Calculated properties

compound & space group & system & method & remark & result \\
\hline
intermediate in the aqueous oxidation of the Ge-H bond of GeH(GeH3)F-H (a cluster model of germanium) by HO2⁻ & - & 3 further explicit waters, etchant at 1 mol/L, multistep oxidation; at this point: adduct & ωB97M-V/SMD//B3LYP-D4 & - & Ge-H Wiberg bond order (bond to the leaving group) 0.93; intrinsic atomic orbital charge on the central Ge 0.71 e; intrinsic atomic orbital charge on the leaving H -0.11 e; Ge-O Wiberg bond order (new bond) 0.45 \\
amorphous In-Ga-Zn oxide (In:Ga:Zn = 3:1:1) & - & O atom (bonded to 4 In; 2.87 Å from the defect) at an O vacancy holding two H (charge +2; as one H on metal and a hydroxyl; the missing O was bonded to 3 In and 1 Ga; nearest metals Ga at 1.7 Å, In at 2.3 Å, In at 2.6 Å, In at 2.9 Å and In at 3.3 Å) & r2SCAN & not checked against measurements; a learned potential made the glass; without the cell's charged background, about 0.2 eV higher per unit of positive charge; with the core hole its sign may differ & initial-state O 1s binding-energy shift (relative to its element's mean in the defect-free film) 0.51 eV; initial-state O 1s binding-energy shift (relative to the same atom without the defect) 0.12 eV \\
methylated a-SiO$_2$ slab modeling SiOCH, bearing 2.8 Si-CH$_3$ groups and 1.4 OH groups per nm² & - & reaction OH* + OctPO3H2 → C8H18O3P* + H2O (OctPO3H2 = octylphosphonic acid), 2.90 nm² surface unit cell & r2SCAN+rVV10 & not checked against measurements; one patch of a glass that a learned potential made; the slab may have a lower form & reaction energy (from the separated reactants to the adsorbed products) -1.00 eV; reaction energy (from the separated reactants to the separated products) -0.49 eV; desorption energy of the gaseous product 0.52 eV \\
a-InGaZnO (In:Ga:Zn = 2:1:2) & - & In atom (bonded to 5 O; 3.08 Å from the defect) at interstitial H (charge +1; as a hydroxyl; nearest metals In at 2.5 Å, Zn at 2.7 Å, In at 2.8 Å, Ga at 2.9 Å and In at 3.1 Å) & r2SCAN & such values missed their lab check, which had only other elements; a learned potential made the glass & quadrupole coupling C_Q of ¹¹⁵In 173 MHz; field-gradient asymmetry η 0.71 \\
clean Ru(0001) & - & reaction Ru(acac)2(CO)2 → Ru(acac)2(CO)* + CO* (Ru(acac)2(CO)2 = bis(acetylacetonato)dicarbonylruthenium) at a full inhibitor layer of aniline (bound by aniline → C6H6N* + ½ H2; 1.9 per nm²), less one molecule per cell,, 1.57 nm² slab cell, gas phase at 10 Pa & transition-state theory on rev-vdW-DF2//r2SCAN+rVV10 & not checked against measurements; with estimated vibrations & Arrhenius activation energy of the reaction from the adsorbed state (250 °C) 0.15 eV; log10 of the rate constant of the reaction from the adsorbed state in s⁻¹ (250 °C) 11.6; log10 of the reverse rate constant in s⁻¹ (250 °C) 6.3; log10 of the reaction probability per collision (250 °C) 0.0 \\
clean Mo(110) & - & Mo atom (bonded to 6 C, and to Mo of the surface) of intact adsorbed Mo(CO)6, surface coverage 0.89 nm⁻² & r2SCAN ΔSCF on r2SCAN+rVV10 geometries & not checked against measurements; partly dissociated, with a bond stretched by over 18%; less sure for a transition metal in a compound & core-level Mo 3d5/2 binding-energy shift (relative to Mo bonded to 6 C in gaseous hexacarbonylmolybdenum, after adding the adsorbate-free surface's work function) -2.16 eV; initial-state part of the Mo 3d5/2 shift (relative to Mo bonded to 6 C in gaseous hexacarbonylmolybdenum, after adding the adsorbate-free surface's work function) 0.41 eV; final-state (screening) part of the Mo 3d5/2 shift (relative to Mo bonded to 6 C in gaseous hexacarbonylmolybdenum, after adding the adsorbate-free surface's work function) -2.57 eV \\
antipolar orthorhombic Hf$_{0.5}$Zr$_{0.5}$O$_2$ (space group Pbca) in which lanthanum and yttrium substitute for 6.25% and 6.25% of the cations, respectively, and 3.12% of the oxygen sites are left empty to compensate & - & σ = 0, single SQS configuration, Hf$_{14}$Zr$_{14}$La$_2$Y$_2$O$_{62}$ & r2SCAN+rVV10 & not checked against measurements & energy relative to the polar Pca21 phase -2.9 meV per formula unit \\
surface reaction CH$_3$N_ads → CH$_3$_ads + N_ads on single-crystal W(110) & - & - & harmonic transition-state theory on RPBE//rev-vdW-DF2 & - & log10 of the forward rate constant in s⁻¹ (200 °C) -3.1; log10 of the forward rate constant in s⁻¹ (300 °C) -0.2; log10 of the forward rate constant in s⁻¹ (400 °C) 1.9; log10 of the backward rate constant in s⁻¹ (300 °C, per site at unit coverages) -4.5 \\
4H-SiC & P63mc & vacancy of Si next to interstitial O, 4H polytype, charge -1, spin 1/2, on the hexagonal site of Si, about Cs symmetry, nucleus: C with 4 Si at 1.88 to 1.90 Å, 2.87 Å from the atom with the most spin & HSE06 & - & isotropic ¹³C hyperfine coupling a 12.8 MHz; axial ¹³C hyperfine coupling b (A∥ = a + 2b) 2.79 MHz; net spin on the atom (in its Voronoi cell) 0.026 electrons; net s spin on the atom (in its PAW sphere) 0.002 electrons; net p spin on the atom (in its PAW sphere) 0.013 electrons \\
(111)-oriented CoSi$_2$ with a bare surface ending in the atomic planes Si, Co, Si & - & N atom (bonded to 3 C, and to Si of the surface) of intact adsorbed NMe3, surface coverage 0.91 nm⁻² & RPBE ΔSCF on r2SCAN+rVV10 geometries & not checked against measurements & core-level N 1s binding-energy shift (relative to N bonded to 3 C in gaseous NMe3, after adding the adsorbate-free surface's work function) 0.96 eV \\
CBrI + Cl⁺ + 2e⁻ channel in the electron ionization of gas-phase CClBrI & - & - & ωB97M-V//ωB97X-D3(BJ) & not checked against measurements & thermochemical threshold energy at 0 K 16.07 eV \\
gas-phase reaction Al(CH3CH(CH3)O)(CH3)2 + Si(OH)(CH3)(OSiH3)2 → Al(OSi(CH3)(OSiH3)2)(CH3)2 + CH3CH(CH3)OH & - & second reactant: a molecular model of a silanol beside a methyl; surface modeled: a low-k organosilicate & ωB97X-D3(BJ) & the pair has a much lower bound form, so the molecule may stay on the site instead; the new group bends back onto the metal, which a surface may not allow & reaction entropy at 298 K and 1 bar -41.7 J/(mol K); zero-point contribution to the reaction enthalpy 5.4 kJ/mol \\
Al & Fm-3m & free-standing 1.79 nm thick (100) film, 9 atomic layers, 300 K, current along [011] & RPBE on rescaled r2SCAN geometries & not checked against measurements & ballistic conductance per width 32.1 G₀/nm; ballistic conductance per cross-sectional area 1.36 ×10¹⁵ S/m²; ratio to the bulk's ballistic conductance per area 0.944; ratio to the bulk's conductivity (at the same constant relaxation time) 0.879 \\
ytterbium-doped wurtzite AlN (33.3% of cation sites) & - & zero stress, single Al$_{32}$Yb$_{16}$N$_{48}$ SQS, monodomain state & PBEsol & the same calculation in r2SCAN+rVV10 missed its lab check & piezoelectric constant d33 21.2 pm/V; piezoelectric constant d31 -8.6 pm/V; piezoelectric constant d15 -4.2 pm/V; piezoelectric constant d33,f of a clamped film (along c) 10.92 pm/V \\
baddeleyite-type hafnium oxide & - & substitutional nitrogen impurity at the oxygen site paired with a substitutional aluminum impurity at the hafnium site, charge +1, spin 1/2, on the O site with 3 Hf at a mean 2.08 Å, about C1 symmetry, nucleus: Hf with 6 O at 2.06 to 2.24 Å and 1 N at 2.14 Å, 2.14 Å from the atom with the most spin & DD-PBE0 on HSE06 geometries & this charge is never the stable one; the isotropic part lacks core polarization & isotropic ¹⁷⁷Hf hyperfine coupling a -12.7 MHz; axial ¹⁷⁷Hf hyperfine coupling b (A∥ = a + 2b) -0.66 MHz \\
AsH3 adsorbed on Si(100)-(2×1), with one OH and one H on each dimer, and every OH on the same side of the row & - & coverage 0.85 per nm², intact & RPBE-D3//r2SCAN+rVV10 & not checked against measurements & adsorption energy (negative if bound) -0.26 eV \\
a-InGaZnO$_4$ slab with 6.9 surface OH per nm² & - & reaction [C6H6N]* + MoO2Cl2 → Cl* + [C6H6N]MoO2Cl at a full inhibitor layer of aniline (bound by aniline + OH* → C6H6N* + H2O; 4.3 per nm²), less one molecule per cell,, 1.16 nm² surface unit cell & HSE06-D3(BJ)//r2SCAN+rVV10 & not checked against measurements; one patch of a glass that a learned potential made; the slab has a lower form & reaction energy (from the separated reactants to the separated products) 0.85 eV \\
two-atom system of uncharged Na and Tl in free space & - & lowest electronic state identified & scalar-relativistic r2SCAN & - & highest occupied orbital energy (0.6 Å apart) -6.90 eV; highest occupied orbital energy (0.7 Å apart) -5.60 eV; highest occupied orbital energy (0.8 Å apart) -4.94 eV; highest occupied orbital energy (0.9 Å apart) -4.40 eV; highest occupied orbital energy (1 Å apart) -4.58 eV; highest occupied orbital energy (1.1 Å apart) -4.54 eV \\
amorphous Si3N4 with 4.3 NH2 and 4.3 NH per nm² & - & reaction [CH3O3S]* + Ru(tmm)(CO)3 → [CH3O3S]Ru(tmm)(CO)2* + CO (Ru(tmm)(CO)3 = tricarbonyl(trimethylenemethane)ruthenium) at a full inhibitor layer of methanesulfonic acid (bound by MeSO3H + NH2* → CH3SO3* + NH3; 3.4 per nm²), 1.16 nm² cell, gas at 10 Pa & transition-state theory on HSE06-D3(BJ)//r2SCAN+rVV10 & not checked against measurements; its edge-sharing tetrahedra may be unusually reactive; one patch of a glass that a learned potential made; the slab has a lower form; with estimated vibrations & Arrhenius activation energy of desorption of the gaseous product (250 °C) 0.13 eV; log10 of the rate constant of desorption of the gaseous product in s⁻¹ (250 °C) 12.4 \\
cubic boron nitride & F$\bar{4}$3m, cubic & substitutional carbon impurity at the boron site, charge 0, spin 1/2, about C3v symmetry, nucleus: B with 4 N at 1.49 to 1.58 Å, 2.82 Å from the atom with the most spin, mean of 3 alike & PBEsol on HSE06 geometries & this charge is never the stable one & isotropic ¹¹B hyperfine coupling a -4.64 MHz; axial ¹¹B hyperfine coupling b (A∥ = a + 2b) 1.08 MHz; quadrupole coupling eQVzz/h of ¹¹B -0.73 MHz; net spin on the atom (in its Voronoi cell) 0.005 electrons \\
electron-impact cracking of SrCl$_2$ gas to SrCl⁺ + Cl + 2e⁻ & - & - & CCSD(T)//ωB97X-D3(BJ) & not checked against measurements & thermochemical threshold energy at 0 K 10.44 eV \\
amorphous AlOF & - & reaction Al(NMe2)* + F* + Ga(NMe2)3(g) → Al(NMe2)2* + GaF(NMe2)2(g) at a top Al atom (originally bonded to 4 F and 2 O), in a rebuilt form of the surface, 1.39 nm² cell & rev-vdW-DF2//r2SCAN+rVV10 & not checked against measurements; one site of one small amorphous model & reaction energy of the ligand's uptake 0.07 eV \\
aqueous deprotonation reaction [BiF$_2$(H$_2$O)$_5$]⁺ → [BiF$_2$(OH)(H$_2$O)$_2$] + H⁺ + 2 H$_2$O & - & - & ωB97M-V/SMD//B3LYP-D4 with 12 explicit outer waters & this method missed its lab check; the method's mean absolute error on like measurements is 1.6 log units & pKa at 25 °C 2.5; standard Gibbs energy of reaction at 25 °C 14.0 kJ/mol \\
neutral Cl loss channel in DEA to gaseous NiCl$_2$(OH$_2$) leaving NiCl(OH$_2$)⁻ as a loosely bound complex & - & - & B2GP-PLYP-D3(BJ)//ωB97X-D3(BJ) & not checked against measurements; a ground state's spin is unsure & thermochemical threshold energy at 0 K 3.00 eV \\